CH3NCH2 adsorbed on Si/Ti-terminated Ti5Si3(0001) by RPBE//rev-vdW-DF2 (remark: the same calculation in rev-vdW-DF2 missed its lab check; its magnetic state may differ from rev-vdW-DF2's; the program warned about an electronic state) → ΔE_ads (negative for stable adsorption) -1.59 eV, E_form (ref. CH₄(g), NH₃(g), H₂(g)) 1.73 eV
TiCl4 adsorbed on fluorinated rutile SnO2(110), with 4.7 terminal F and 4.7 bridging F per nm², coverage 0.78 per nm², intact by r²SCAN+rVV10 (remark: not checked against measurements; the gap nearly closes, so it's sensitive to the cell and method; depends on the slab's thickness) → binding energy to the surface (negative if bound) -0.56 eV
NH3 adsorbed on Ru(0001) precovered with 1.9 (EtCp) per nm², 1.59 nm² cell by optB88-vdW//rev-vdW-DF2 (remark: the same calculation in rev-vdW-DF2 missed its lab check on clean surfaces) → ΔE_ads (negative for stable adsorption) -0.80 eV
NiCl₂(ads) on NiSi₂(111) with Si termination by rev-vdW-DF2 (remark: this method missed its lab check) → ΔE_ads (negative for stable adsorption) -3.18 eV, formation energy with Ni(s), HCl(g) and H₂(g) as reference states -1.75 eV
Al(CH3CH(CH3)O)Cl2 adsorbed on Al-terminated γ-TiAl(110) by RPBE//rev-vdW-DF2 (remark: the same calculation in rev-vdW-DF2 missed its lab check) → ΔE_ads (negative for stable adsorption) -1.48 eV, E_f [Al(s)/CH₄(g)/H₂O(g)/HCl(g)/H₂(g) references] -1.48 eV
1,3-dimethylimidazol-2-ylidene adsorbed on bare α-MoO3(010), coverage 0.77 per nm², intact by rev-vdW-DF2//r²SCAN+rVV10 (remark: its spin isn't that in which it was relaxed; the program warned about an electronic state) → binding energy to the surface (negative if bound) -2.41 eV
1,2,4-triazole adsorbed on amorphous SiO2 with 2.1 OSiMe3 and 2.1 OH per nm², coverage 0.69 per nm², intact by rev-vdW-DF2//r²SCAN+rVV10 (remark: not checked against measurements; distant slab atoms move, so it may depend on the cell's size; one small patch, and a learned potential made the glass; the surface is metastable, as it has a lower form) → binding energy to the surface (negative if bound) -0.74 eV
O(ads) on bare Ti(0001), atomic adsorption, coverage 0.84 per nm² by r²SCAN+rVV10 (remark: this method missed its lab check; the slab's magnetism is unchecked; the slab's magnetism is probably much exaggerated) → binding energy to the surface (negative if bound) -8.89 eV, adsorption energy per half O₂ molecule consumed, free O₂ as reference -6.06 eV
AlEt3 adsorbed on bare Ni(111), coverage 1.20 per nm², intact by rev-vdW-DF2 (remark: the same calculation in r2SCAN+rVV10 missed its lab check; counts from the monomer, though the vapour can be largely dimers; at best metastable, as a reacted form is lower in r2SCAN+rVV10) → binding energy to the surface (negative if bound) -1.87 eV
SiBr₃CH₃(ads) on TaSi₂(101̄2) with Si termination by r²SCAN+rVV10//rev-vdW-DF2 (remark: the same calculation in rev-vdW-DF2 missed its lab check) → ΔE_ads (negative for stable adsorption) -0.53 eV, ΔE_form (ref. CH₄(g), SiH₄(g), HBr(g), H₂(g)) -2.88 eV
C₂H₄/Rh(111), clean surface, coverage 1.01 per nm², intact by rev-vdW-DF2 (remark: the same calculation in r2SCAN+rVV10 missed its lab check) → binding energy to the surface (negative if bound) -1.27 eV
2,2,6,6-tetramethyl-3,5-heptanedione (enol) adsorbed on bare W(110), coverage 0.67 per nm², intact by rev-vdW-DF2 (remark: the same calculation in r2SCAN+rVV10 missed its lab check) → binding energy to the surface (negative if bound) -2.73 eV
HCOOH/O-terminated TiN(111), O filling the next N layer, one in three O bearing H, coverage 1.08 per nm², intact by vdW-DF2 (remark: not checked against measurements; an idealized termination) → binding energy to the surface (negative if bound) -0.77 eV
dicobalt hexacarbonyl tert-butylacetylene adsorbed on β-Si3N4(0001) with 6.0 F and 6.0 NH per nm², coverage 0.67 per nm², intact by RPBE-D3//r²SCAN+rVV10 (remark: not checked against measurements) → binding energy to the surface (negative if bound) -0.78 eV
Si₃H₈ adsorbate on a tetragonal WSi₂(112) slab with Si termination and a pre-existing Si adlayer of 9.6 atoms/nm², 1.24 nm² cell by rev-vdW-DF2 (remark: this method missed its lab check on clean surfaces) → ΔE_ads (negative for stable adsorption) -0.79 eV, ΔΔE_ads vs. clean surface (positive = weaker binding) -0.24 eV
HfCp(NMe2)3 adsorbed on hydroxylated wurtzite ZnO(10-10), with 3.0 terminal OH, 3.0 bridging OH and 3.0 H2O per nm², coverage 0.75 per nm², intact by r²SCAN+rVV10 (remark: not checked against measurements; at best metastable, as a reacted form is lower in r2SCAN+rVV10) → binding energy to the surface (negative if bound) -1.01 eV